{"compound": "cubic BN", "system": "H_i–C_B, charge -1, spin 1/2, about Cs symmetry, nucleus: B with 4 N at 1.54 to 1.57 Å, 2.43 Å from the atom with the most spin, mean of 2 alike", "method": "HSE06 hybrid DFT", "remark": "this charge is never the stable one", "nuclear quadrupole coupling constant of ¹¹B [MHz]": -0.14, "net unpaired spin inside the atomic Voronoi polyhedron [electrons]": 0.021, "PAW-sphere s spin population of the atom [electrons]": 0.003, "N_p↑ − N_p↓ in the atom's PAW sphere [electrons]": 0.010}